Simulation summary

## amorphous In-Ga-Zn oxide (In:Ga:Zn = 2:2:1), Zn atom (with a share of the trapped electrons; neighbours O at 1.92, 1.96 and 2.33 Å; nearest metal In at 2.61 Å; 2.41 Å from the defect) at interstitial H (charge -1; as a hydroxyl; nearest metals Zn at 2.4 Å, In at 2.7 Å, In at 2.8 Å, Ga at 2.9 Å and In at 3.1 Å)
HSE06 on r2SCAN geometries results
remark: such values missed their lab check; a learned potential made the glass; metals trap two of the electrons, and in HSE06 such forms are almost never as stable as charge +1
zinc-67 quadrupolar coupling C_Q: 33.0 MHz
asymmetry ηQ of the quadrupole coupling tensor: 0.34

## amorphous Ga-Zn oxide (Ga:Zn = 1:1), Zn atom (neighbours O at 1.90, 1.91, 1.91 and 2.35 Å; nearest metal Ga at 2.87 Å; 2.34 Å from the defect) at interstitial H (charge +1; as a hydroxyl; nearest metals Zn at 2.3 Å, Zn at 2.4 Å, Zn at 2.5 Å, Zn at 2.8 Å and Zn at 3.2 Å)
LAK on r2SCAN geometries results
remark: such values missed their lab check; a learned potential made the glass
zinc-67 quadrupolar coupling C_Q: 42.7 MHz
asymmetry ηQ of the quadrupole coupling tensor: 0.22

## underdense amorphous InGaZnO₄ of density 4.75 g/cm³, Zn atom (bonded to 4 O; 3.80 Å from the defect) at interstitial H (charge -1; as H on metal; nearest metals In at 1.7 Å, Zn at 3.2 Å, Ga at 3.4 Å, Ga at 3.7 Å and Zn at 3.8 Å)
LAK on r2SCAN geometries results
remark: such values missed their lab check; a learned potential made the glass; usually not the lowest form at this charge; the sign means little, as η is near 1
zinc-67 quadrupolar coupling C_Q: -18.0 MHz

## amorphous In-Ga-Zn oxide (In:Ga:Zn = 1:1:4), Zn atom (bonded to 4 O; 3.83 Å from the defect) at an O vacancy holding one H (charge +1; as H on metal; the missing O was bonded to 1 Ga and 2 Zn; nearest metals Ga at 1.7 Å, Zn at 1.9 Å, Zn at 2.9 Å, Ga at 3.4 Å and Zn at 3.4 Å)
LAK on r2SCAN geometries results
remark: such values missed their lab check; a learned potential made the glass
zinc-67 quadrupolar coupling C_Q: 18.8 MHz

## amorphous indium gallium zinc oxide with an atomic ratio of In:Ga:Zn = 1:2:1, Zn atom (bonded to 4 O; 2.47 Å from the defect) at interstitial H (charge -1; as a hydroxyl; nearest metals Ga at 2.4 Å, Zn at 2.5 Å, Zn at 2.5 Å, In at 2.6 Å and Ga at 2.8 Å)
LAK on r2SCAN geometries results
remark: such values missed their lab check; a learned potential made the glass; metals trap two of the electrons, and in HSE06 such forms are almost never as stable as charge +1
zinc-67 quadrupolar coupling C_Q: -20.3 MHz

## amorphous indium gallium zinc oxide with an atomic ratio of In:Ga:Zn = 5:1:3, Zn atom (bonded to 4 O; 2.55 Å from the defect) at interstitial H (charge +1; as a hydroxyl; nearest metals Zn at 2.3 Å, Zn at 2.6 Å, In at 2.6 Å, In at 2.6 Å and Ga at 2.8 Å)
LAK on r2SCAN geometries results
remark: such values missed their lab check; a learned potential made the glass
zinc-67 quadrupolar coupling C_Q: -20.8 MHz

## amorphous indium gallium zinc oxide with an atomic ratio of In:Ga:Zn = 2:1:2, Zn atom (neighbours O at 1.90, 2.01 and 2.03 Å; H at 1.57 Å; nearest metal Zn at 2.79 Å; 1.57 Å from the defect) at an O vacancy holding one H (charge -1; as H on metal; the missing O was bonded to 1 In, 1 Ga and 2 Zn; nearest metals Ga at 1.5 Å, In at 1.9 Å, Zn at 2.2 Å, In at 3.0 Å and In at 3.6 Å)
r2SCAN results
remark: such values missed their lab check; a learned potential made the glass; metals trap two of the electrons, and in HSE06 such forms are almost never as stable as charge +1
zinc-67 quadrupolar coupling C_Q: 29.4 MHz
asymmetry ηQ of the quadrupole coupling tensor: 0.15

## amorphous Ga-Zn oxide (Ga:Zn = 1:5), Zn atom (bonded to 4 O; 3.45 Å from the defect) at interstitial H (charge +1; as a hydroxyl; nearest metals Zn at 2.4 Å, Zn at 2.6 Å, Zn at 2.6 Å, Zn at 2.6 Å and Zn at 2.7 Å)
r2SCAN results
remark: such values missed their lab check; a learned potential made the glass
zinc-67 quadrupolar coupling C_Q: 35.6 MHz
asymmetry ηQ of the quadrupole coupling tensor: 0.50

## amorphous In-Ga-Zn oxide (In:Ga:Zn = 4:2:3), Zn atom (bonded to 3 O at 1.89 to 1.98 Å), defect-free, quenched sample 3
LAK on r2SCAN geometries results
remark: such values missed their lab check; a learned potential made the glass
zinc-67 quadrupolar coupling C_Q: 48.8 MHz

## amorphous indium gallium zinc oxide with an atomic ratio of In:Ga:Zn = 1:1:2, Zn atom (bonded to 4 O; 3.71 Å from the defect) at interstitial H (charge +1; as a hydroxyl; nearest metals Zn at 2.2 Å, Zn at 2.4 Å, Zn at 2.5 Å, Ga at 2.5 Å and In at 2.7 Å)
LAK on r2SCAN geometries results
remark: such values missed their lab check; a learned potential made the glass
zinc-67 quadrupolar coupling C_Q: 8.8 MHz

## amorphous indium gallium zinc oxide with an atomic ratio of In:Ga:Zn = 5:1:6, Zn atom (bonded to 5 O at 1.98 to 2.43 Å), quenched structure 2, no defects
HSE06 on r2SCAN geometries results
remark: such values missed their lab check; a learned potential made the glass
zinc-67 quadrupolar coupling C_Q: -16.5 MHz

## amorphous In-Zn oxide (In:Zn = 1:3), Zn atom (bonded to 5 O; to 4 O without the defect; 2.09 Å from the defect) at an O vacancy (charge +2; the missing O was bonded to 1 In and 3 Zn; nearest metals Zn at 2.1 Å, In at 2.2 Å, Zn at 2.3 Å, Zn at 2.4 Å and In at 3.4 Å)
r2SCAN results
remark: such values missed their lab check; a learned potential made the glass; includes a lasting rearrangement of the glass
zinc-67 quadrupolar coupling C_Q: -23.0 MHz
asymmetry ηQ of the quadrupole coupling tensor: 0.61

## amorphous In-Ga-Zn oxide (In:Ga:Zn = 2:1:1), Zn atom (bonded to 4 O; 3.44 Å from the defect) at an O vacancy holding one H (charge +1; as H on metal; the missing O was bonded to 1 In, 1 Ga and 2 Zn; nearest metals In at 1.9 Å, Zn at 2.0 Å, Zn at 2.1 Å, Ga at 2.2 Å and Ga at 3.6 Å)
LAK on r2SCAN geometries results
remark: such values missed their lab check; a learned potential made the glass
zinc-67 quadrupolar coupling C_Q: 15.9 MHz

## gallium zinc oxide (amorphous, 2 Ga per 1 Zn), Zn atom (bonded to 4 O and 1 H; to 5 O without the defect; 1.81 Å from the defect) at interstitial H (charge -1; as H on metal; nearest metals Zn at 1.7 Å, Zn at 1.8 Å, Zn at 1.9 Å, Ga at 3.1 Å and Ga at 3.5 Å)
LAK on r2SCAN geometries results
remark: such values missed their lab check; a learned potential made the glass; usually not the lowest form at this charge; includes a lasting rearrangement of the glass
zinc-67 quadrupolar coupling C_Q: -15.1 MHz

## indium zinc oxide (amorphous, 1 In per 5 Zn), Zn atom (bonded to 4 O at 1.94 to 2.03 Å), quenched structure 2, no defects
r2SCAN results
remark: such values missed their lab check; a learned potential made the glass
zinc-67 quadrupolar coupling C_Q: 19.9 MHz
asymmetry ηQ of the quadrupole coupling tensor: 0.79

## amorphous indium gallium zinc oxide with an atomic ratio of In:Ga:Zn = 3:1:2, Zn atom (bonded to 4 O at 1.94 to 1.99 Å), quenched structure 1, no defects
LAK on r2SCAN geometries results
remark: such values missed their lab check; a learned potential made the glass
zinc-67 quadrupolar coupling C_Q: 10.4 MHz

## amorphous indium gallium zinc oxide with an atomic ratio of In:Ga:Zn = 1:3:6, Zn atom (bonded to 3 O; to 4 O without the defect; 1.77 Å from the defect) at an O vacancy (charge 0; the missing O was bonded to 2 In, 1 Ga and 1 Zn; nearest metals Zn at 1.8 Å, In at 1.8 Å, Ga at 2.3 Å, In at 2.6 Å and Zn at 3.3 Å)
r2SCAN results
remark: such values missed their lab check; a learned potential made the glass; it may ionize in a larger cell
zinc-67 quadrupolar coupling C_Q: 34.7 MHz
asymmetry ηQ of the quadrupole coupling tensor: 0.54

## amorphous indium gallium zinc oxide with an atomic ratio of In:Ga:Zn = 3:1:1, Zn atom (bonded to 5 O; 2.87 Å from the defect) at interstitial H (charge +1; as a hydroxyl; nearest metals Zn at 2.4 Å, Zn at 2.4 Å, In at 2.6 Å, Zn at 2.8 Å and Zn at 2.9 Å)
HSE06 on r2SCAN geometries results
remark: such values missed their lab check; a learned potential made the glass; the sign means little, as η is near 1
zinc-67 quadrupolar coupling C_Q: -26.6 MHz

## amorphous In-Zn oxide (In:Zn = 1:1), Zn atom (bonded to 4 O at 1.95 to 2.02 Å), defect-free, quenched sample 2
HSE06 on r2SCAN geometries results
remark: such values missed their lab check; a learned potential made the glass; the sign means little, as η is near 1
zinc-67 quadrupolar coupling C_Q: -15.0 MHz

## gallium zinc oxide (amorphous, 1 Ga per 2 Zn), Zn atom (bonded to 4 O at 1.92 to 2.04 Å), quenched structure 2, no defects
r2SCAN results
remark: such values missed their lab check; a learned potential made the glass
zinc-67 quadrupolar coupling C_Q: 18.9 MHz
asymmetry ηQ of the quadrupole coupling tensor: 0.56

## indium zinc oxide (amorphous, 1 In per 2 Zn), Zn atom (bonded to 3 O; to 4 O without the defect; 3.59 Å from the defect) at interstitial H (charge -1; as a hydroxyl; nearest metals Zn at 2.5 Å, Zn at 2.5 Å, Zn at 2.7 Å, In at 2.9 Å and Zn at 3.1 Å)
LAK on r2SCAN geometries results
remark: such values missed their lab check; a learned potential made the glass; it may ionize in a larger cell; metals trap two of the electrons, and in HSE06 such forms are almost never as stable as charge +1; includes a lasting rearrangement of the glass
zinc-67 quadrupolar coupling C_Q: 23.7 MHz

## amorphous In-Ga-Zn oxide (In:Ga:Zn = 2:1:3), Zn atom (bonded to 4 O; 3.79 Å from the defect) at interstitial H (charge -1; as H on metal; nearest metals Ga at 1.7 Å, Zn at 2.0 Å, Zn at 2.4 Å, Zn at 2.8 Å and Zn at 3.2 Å)
HSE06 on r2SCAN geometries results
remark: such values missed their lab check; a learned potential made the glass; usually not the lowest form at this charge
zinc-67 quadrupolar coupling C_Q: 29.7 MHz